Calculated properties

formula & space group & case & method & result \\
\hline
Hf2Rh3IrZn2 & Pn-3m & - & r2SCAN, with independent particles & k (film, λ = 365 nm) 2.07; thin-film refractive index (n) at λ = 365 nm 3.14 \\
Se$_2$Te & P$\bar{3}$m1 & - & vdW-DF-cx & atomic volume 26.3 Å3/atom \\
Cs4Na2Y2(O2)F10 & Fmmm & - & r2SCAN+rVV10 & E$_f$ -3.32 eV atom⁻¹ \\
In6SnO7(OH)7 & P1 & compare: mixture & PBEsol against the same mixture relaxed again & ΔE vs. competing-phase mixture (PBEsol) 13 meV per atom \\
As$_2$GeLi$_2$MgMn$_3$ & Cmme & - & r2SCAN & modulus of rigidity (G) 37 GPa; E 89 GPa \\
Al$_2$BaSi$_2$ & I4/mmm & - & PBEsol & magnetic moment 0.00 Bohr magnetons per atom \\
NbO$_3$Ti$_2$ & P$\bar{6}$2m & - & Meep, on r2SCAN+U & polarization extinction ratio (PER) of the wire grid at 365 nm 26.1 dB; transmittance of the wire-grid polariser at a wavelength of 365 nm 66 % \\
Bi$_2$Sb$_2$Sn & P$\bar{3}$m1 & (0001) surface & r2SCAN & surface energy per unit area 0.29 J m-2 \\
AuCdCuSiTe$_4$ & I$\bar{4}$ & temperature: 600, bands: hse06, carriers: electrons, doping: 19 & perturbation theory (r2SCAN) & ion-clamped dielectric constant passed to AMSET 12.4 \\
Y4P2S & R-3m & (01-15) surface & r2SCAN & WF 2.88 eV \\
Ga$_2$N$_4$ZnZr & I$\bar{4}$2m & (110) surface & r2SCAN & surface energy per unit area 1.71 J m-2 \\
HgIn$_2$Te$_2$ & P2$_1$/m & - & Eliashberg theory (on r2SCAN's linear response, with PBEsol's spin-orbit correction) & ξ$_{clean}$ (r²SCAN, incl. spin-orbit coupling correction, if any) 144 nm; λ$_{ep}$⟨(ħω)²⟩ in r²SCAN, including any correction for spin–orbit coupling 54 meV²; ω$_{log}$ (r2SCAN, with any SOC correction) 5.0 meV \\